First-principles data

Compound; Symmetry; Method; Result
Pt6VSb; P4/mmm; DFT-r2SCAN; "Sb NQCC (absolute value) 16.2 MHz; highest ν_NQR(Sb) 4.87 MHz"
ReRbCs4O6; C2/m; DFT-r2SCAN; "Re NQCC (absolute value) 106 MHz; highest ν_NQR(Re) 28.8 MHz"
LaSbTe; P4/nmm; r2SCAN+rVV10; "Sb NQCC (absolute value) 617 MHz; highest ν_NQR(Sb) 185 MHz"
Ho6MnBi2; P-62m; r2SCAN+rVV10; "Bi NQCC (absolute value) 15.9 MHz; highest ν_NQR(Bi) 2.64 MHz"
TiU2Rb2Se6; C2/m; r2SCAN+rVV10; "Ti NQCC (absolute value) 7.53 MHz; highest ν_NQR(Ti) 1.60 MHz"
NaCa2C3H; P4/mbm; DFT-r2SCAN; "Ca NQCC (absolute value) 1.82 MHz; highest ν_NQR(Ca) 0.373 MHz; electric field gradient (EFG) Vzz at hydrogen nuclei 0.35 ×10²¹ V/m²; ηQ(H) 0.00; H NQCC (absolute value) 0.024 MHz; highest ν_NQR(H) 0.018 MHz"
MnZr6Cl15; Im-3m; r2SCAN+rVV10; "Zr NQCC (absolute value) 23.0 MHz; highest ν_NQR(Zr) 6.91 MHz"
Zn2Ag4MgCa; R-3m; DFT-r2SCAN; "Mg NQCC (absolute value) 0.491 MHz; highest ν_NQR(Mg) 0.147 MHz; electric field gradient (EFG) Vzz at zinc nuclei 3.03 ×10²¹ V/m²; ηQ(Zn) 0.00; Zn NQCC (absolute value) 8.94 MHz; highest ν_NQR(Zn) 2.68 MHz"
SrAsH; P2_1/m; DFT-r2SCAN; "As NQCC (absolute value) 210 MHz; highest ν_NQR(As) 105 MHz; electric field gradient (EFG) Vzz at hydrogen nuclei 1.28 ×10²¹ V/m²; ηQ(H) 0.02; H NQCC (absolute value) 0.088 MHz; highest ν_NQR(H) 0.067 MHz"
CuRbO; I4/mmm; DFT-r2SCAN; "Cu NQCC (absolute value) 49.1 MHz; highest ν_NQR(Cu) 24.6 MHz; electric field gradient (EFG) Vzz at oxygen nuclei -5.82 ×10²¹ V/m²; ηQ(O) 0.14; O NQCC (absolute value) 3.61 MHz; highest ν_NQR(O) 1.08 MHz"
MnInCrS4; Imma; DFT-r2SCAN; "In NQCC (absolute value) 50.0 MHz; highest ν_NQR(In) 8.09 MHz; electric field gradient (EFG) Vzz at chromium nuclei -1.05 ×10²¹ V/m²; ηQ(Cr) 0.57; Cr NQCC (absolute value) 3.81 MHz; highest ν_NQR(Cr) 2.01 MHz"
PdCuSbS3; P2_12_12_1; DFT-r2SCAN; "Sb NQCC (absolute value) 312 MHz; highest ν_NQR(Sb) 91.6 MHz"
Al9LaCa2; R-3m; DFT-r2SCAN; "La NQCC (absolute value) 15.1 MHz; highest ν_NQR(La) 3.23 MHz"
Sn2Ga2Zn; P4/mbm; DFT-r2SCAN; "Ga NQCC (absolute value) 12.8 MHz; highest ν_NQR(Ga) 6.96 MHz; electric field gradient (EFG) Vzz at tin nuclei -6.09 ×10²¹ V/m²; ηQ(Sn) 0.01"
C12H24N2O2; P21/c; r2SCAN+rVV10; "N NQCC (absolute value) 4.32 MHz; highest ν_NQR(N) 3.54 MHz"
SrTaRh2; P4/mmm; DFT-r2SCAN; "Ta NQCC (absolute value) 385 MHz; highest ν_NQR(Ta) 82.5 MHz; electric field gradient (EFG) Vzz at rhodium nuclei -6.11 ×10²¹ V/m²; ηQ(Rh) 0.00"
V2Mn2O7; P2_1/c; r2SCAN+U; "V NQCC (absolute value) 6.61 MHz; highest ν_NQR(V) 1.36 MHz"
Bi2Ba5O2; C2/m; r2SCAN+rVV10; "O NQCC (absolute value) 0.658 MHz; highest ν_NQR(O) 0.190 MHz"
IrPaLi2O6; R-3; DFT-r2SCAN; "O NQCC (absolute value) 5.19 MHz; highest ν_NQR(O) 1.54 MHz"
Cs2(OH)Br; P21/m; r2SCAN+rVV10; "H NQCC (absolute value) 0.317 MHz; highest ν_NQR(H) 0.238 MHz; electric field gradient (EFG) Vzz at bromine nuclei -1.00 ×10²¹ V/m²; ηQ(Br) 0.32; Br NQCC (absolute value) 7.46 MHz; highest ν_NQR(Br) 3.79 MHz"
Mn4Co2CaO12; C2; r2SCAN+U+rVV10; "Co NQCC (absolute value) 27.5 MHz; highest ν_NQR(Co) 5.65 MHz"
ZnKSbS3; P2_1/m; r2SCAN+rVV10; "Zn NQCC (absolute value) 4.35 MHz; highest ν_NQR(Zn) 1.24 MHz; electric field gradient (EFG) Vzz at antimony nuclei -22.9 ×10²¹ V/m²; ηQ(Sb) 0.08; Sb NQCC (absolute value) 301 MHz; highest ν_NQR(Sb) 90.2 MHz"
Rb2PdI2Cl4; I4/mmm; r2SCAN+rVV10; "I NQCC (absolute value) 2000 MHz; highest ν_NQR(I) 600 MHz; electric field gradient (EFG) Vzz at chlorine nuclei 19.4 ×10²¹ V/m²; ηQ(Cl) 0.01; Cl NQCC (absolute value) 38.4 MHz; highest ν_NQR(Cl) 19.2 MHz"
Al2AgIr2NiTi2; P-4m2; DFT-r2SCAN; "Al NQCC (absolute value) 0.326 MHz; highest ν_NQR(Al) 0.089 MHz"
CuTc2Zr3; P4/mmm; DFT-r2SCAN; "Cu NQCC (absolute value) 12.9 MHz; highest ν_NQR(Cu) 6.44 MHz"
KLiPdF6; P312; DFT-r2SCAN; "Li NQCC (absolute value) 0.0064 MHz; highest ν_NQR(Li) 0.0032 MHz; electric field gradient (EFG) Vzz at fluorine nuclei 21.2 ×10²¹ V/m²; ηQ(F) 0.13"
VCaBaF6; P-31c; r2SCAN+U; "Ca NQCC (absolute value) 1.86 MHz; highest ν_NQR(Ca) 0.398 MHz; electric field gradient (EFG) Vzz at vanadium nuclei 0.197 ×10²¹ V/m²; ηQ(V) 0.00; V NQCC (absolute value) 0.248 MHz; highest ν_NQR(V) 0.053 MHz"
ordered Hf0.5Ti0.5As; P-3m1; DFT-r2SCAN; "Ti NQCC (absolute value) 10.5 MHz; highest ν_NQR(Ti) 2.26 MHz"
Cu2Pd5Cr; Pbam; DFT-r2SCAN; "Cu NQCC (absolute value) 4.87 MHz; highest ν_NQR(Cu) 2.58 MHz"
TaHf2Se6; C2/m; r2SCAN+rVV10; "Ta NQCC (absolute value) 1087 MHz; highest ν_NQR(Ta) 225 MHz"
CrCuBaS3; Cmcm; DFT-r2SCAN; "Cu NQCC (absolute value) 3.63 MHz; highest ν_NQR(Cu) 1.97 MHz; electric field gradient (EFG) Vzz at chromium nuclei 1.08 ×10²¹ V/m²; ηQ(Cr) 0.43; Cr NQCC (absolute value) 3.91 MHz; highest ν_NQR(Cr) 2.01 MHz"
V2AlBiO8; P-3m1; DFT-r2SCAN; "Al NQCC (absolute value) 2.05 MHz; highest ν_NQR(Al) 0.614 MHz; electric field gradient (EFG) Vzz at vanadium nuclei 1.95 ×10²¹ V/m²; ηQ(V) 0.00; V NQCC (absolute value) 2.45 MHz; highest ν_NQR(V) 0.524 MHz"